Computed values

With r2SCAN meta-GGA, we obtain for Vac(O)^{×} in Ba2 La1 O6 Ru1 (No. 148) (pure-element reservoirs, 30-atom supercell) (remark: not the ground state) a formation energy E_f of 4.34 eV.
With DFT (PBEsol), we obtain for Vac(O)^{×} (next to 2 Co and 1 Ni) in Co3 Ni2 O8 (No. 12) (pure-element reservoirs, 26-atom supercell) a formation energy E_f of 2.18 eV.
With DFT-LDA, we obtain for Se(Te)^{×} (site 2 of 5) in ordered BeZn2Se0.5Te2.5 (No. 8) (pure-element reservoirs, 36-atom supercell) (remark: doubtful: it includes the strain energy of another functional's geometry) a formation energy E_f of -0.44 eV.
Calculations on Vac(Sb)^{×} (next to 4 Al) in ordered Ga0.5Al0.5Sb (No. 160) (pure-element reservoirs, 32-atom supercell) with HSE06 hybrid DFT (remark: doubtful: it includes the strain energy of another functional's geometry) yield a formation energy E_f of 3.86 eV.